Calculated properties

At the r2SCAN on HSE06 geometries level, the complex formed by a Sr-on-Hf substitution and a H interstitial defect in ordered Hf0.5Zr0.5O2 in No. 7 (polar orthorhombic phase, Hf and Zr in alternate (001) planes, charge 0, spin 1/2, about C1 symmetry, nucleus: Sr with 8 O at 2.30 to 3.03 Å and 1 H at 2.81 Å, part of the defect, 2.32 Å from the atom with the most spin) (remark: this charge is never the stable one) shows a ⁸⁷Sr quadrupolar coupling constant C_Q of -49.1 MHz and a Voronoi atomic spin population ρ of 0.022 electrons.